DFT results

- model of the nitrided Si(110)–SiO2 interface, Si atom (bonded to 1 O at 1.64 Å and 3 Si at 2.35 to 2.38 Å; bonded to the added O; 1.1 Å into the Si from the interface) at an N dangling bond (backed by two Si) with O in place of the N (charge 0; 0.1 Å into the amorphous SiO2 from the interface) in a stack: PBEsol ΔSCF on HSE06 geometries (remark: atoms' shifts narrowly missed their lab check; one small model of the interface; the frozen core made Si's shifts 12% too large in test molecules) Si 2p BE shift (zero at the mean line inside defect-free Si) 0.67 eV, Si 2p binding energy shift due to initial-state effects, relative to the line averaged over the silicon interior before the defect is introduced 0.29 eV, final-state component of the Si 2p CLS (vs. defect-free Si interior average) 0.38 eV
- SiO2 on 4H-SiC(0001) and (000-1), Si atom (bonded to 3 C at 1.87 to 1.98 Å; 1.9 Å from the defect's centre; 3.1 Å into the 4H-SiC from the interface at the Si face (0001) of 4H-SiC) at a C vacancy (charge 0; 1.3 Å into the 4H-SiC from the interface at the Si face (0001) of 4H-SiC) in a stack: PBEsol ΔSCF on HSE06 geometries (remark: atoms' shifts narrowly missed their lab check; one small model of the interface; atoms move off their sites; the frozen core made Si's shifts 12% too large in test molecules) Si 2p binding energy shift with respect to the same atom without the defect -0.54 eV, initial-state Si 2p binding energy shift relative to the same atom in the defect-free structure -0.18 eV, final-state (screening) contribution to the Si 2p binding energy shift relative to the same atom in the defect-free structure -0.36 eV
- hafnon (hafnium(IV) silicate), F–Si complex (F_O–Si_Hf), charge +1, atom: Si with 5 O at 1.70 to 1.99 Å and 1 Si at 2.55 Å, part of the defect: r2SCAN ΔSCF (remark: such values missed their lab check; the frozen core may make Si's shifts 10 to 20% too large) ΔE_B(Si 2p) relative to the perfect crystal 2.69 eV, Si 2p BE shift due to initial-state effects, relative to the perfect lattice 2.91 eV, ΔE_B(Si 2p) due to final-state effects (vs. the pristine host) -0.22 eV
- Si3N4 on Si(001), Si atom (bonded to 1 H at 1.43 Å and 3 N at 1.71 to 1.76 Å; bonded to the added H; 3.6 Å into the amorphous Si3N4 from the interface) at interstitial H (charge -1; 4.6 Å into the amorphous Si3N4 from the interface) in a stack: PBEsol ΔSCF on HSE06 geometries (remark: atoms' shifts narrowly missed their lab check; one small model of the interface; the frozen core made Si's shifts 12% too large in test molecules) Si 2p binding energy shift with respect to the same atom without the defect -1.26 eV, initial-state Si 2p binding energy shift relative to the same atom in the defect-free structure -1.25 eV, final-state (screening) contribution to the Si 2p binding energy shift relative to the same atom in the defect-free structure -0.01 eV